[GGA-PBEsol] Mo7 V1 (R-3m, No. 166), Hf_V, 1 in 4: substitutional energy = 0.13 eV
[HSE] Ca5 O6 V1 (C2/m, No. 12), S_O (site 1 of 2), 1 in 24 (remark: not the ground state): substitutional energy = 3.16 eV
[r²SCAN] AlB2-type titanium diboride, O_B, 1 in 16: substitutional energy = 2.78 eV
[GGA-PBEsol] L12 TiCo3 (Pm-3m, No. 221), Ta_Ti, 1 in 8: substitutional energy = 0.06 eV
[r²SCAN] K2 Na2 S1 Se1 (P4mm, No. 99), I_S, 1 in 4 (remark: doubtful): substitutional energy = 1.67 eV
[optB88-vdW] Sn3GeSe4 (Pm), Te substituting for Se (site 1 of 4), 1 in 16 (remark: doubtful: it includes the strain energy of another functional's geometry): substitutional energy = 0.42 eV
[GGA-PBEsol] CuGa4Al (I4/mcm), In substituting for Al, 1 in 4: substitutional energy = 0.40 eV
[r2SCAN+rVV10] Ba1 Mn2 O5 Sr1 (P4/mmm, No. 123), Ni_Mn, 1 in 8 (remark: not the ground state): substitutional energy = 2.38 eV